Compound & Case & Method & Remark & Result \\
\hline
GeS$_2$ in the amorphous state & reaction S-S + HCl → S-Cl + H-S of one molecule with one S-S bond, one 2.05 Å S–S bond picked for a low transition state, attacked S bonded to 1 S and 1 Ge, leaving S bonded to 1 S and 1 Ge at 100° to the bond & transition-state theory on r²SCAN+rVV10 & not checked against measurements; a learned potential made the glass; the highest of 2 saddles; rough, as the saddle's unstable mode wasn't resolved; the attacked bond doesn't fully break; no tunnelling or back reaction & base-10 logarithm of the ZPE-inclusive rate prefactor in s⁻¹ at 25 °C 11.6; log10 of the first-order rate constant in s⁻¹ at 400 °C for a molecule adjacent to the bond 0.0; log10 of the rate in s⁻¹, normalized per bond, at the equilibrium gas loading for 1 bar and 400 °C -5.6; base-10 logarithm of the ZPE-inclusive rate prefactor in s⁻¹ at 400 °C 11.6; log10 of the first-order rate constant in s⁻¹ at 900 °C for a molecule adjacent to the bond 4.9; log10 of the rate in s⁻¹, normalized per bond, at the equilibrium gas loading for 1 bar and 900 °C -0.9 \\
amorphous silicon oxycarbide with 9% C and no H (modelled as Si42C10O64) & reaction Si-O + CH3OH → Si-OCH3 + H-O of one molecule with one Si-O bond, at one 1.67 Å bond picked as typical, with the attacked Si bonded to 3 O and 1 C, and the leaving O to 2 Si at an angle of 131° to the bond & transition-state theory on r²SCAN+rVV10 & not checked against measurements; the glass is a bond-switching model; other bonds change too; includes the molecule's move from another atom, where it may react more easily; no tunnelling or back reaction & base-10 logarithm of the ZPE-inclusive rate prefactor in s⁻¹ at 25 °C 12.6; log10 of the first-order rate constant in s⁻¹ at 400 °C for a molecule adjacent to the bond -6.4; base-10 logarithm of the ZPE-inclusive rate prefactor in s⁻¹ at 400 °C 11.9; log10 of the first-order rate constant in s⁻¹ at 900 °C for a molecule adjacent to the bond 1.1; base-10 logarithm of the ZPE-inclusive rate prefactor in s⁻¹ at 900 °C 11.6 \\